Calculated properties

Calculations on the N-vacancy pair (N_O–Va_O) in B4 OZn (q = +2, point group Cs) with HSE06 at r²SCAN's lattice yield a mean N–Zn distance (defect N to 2 Zn neighbours) of 1.911 Å.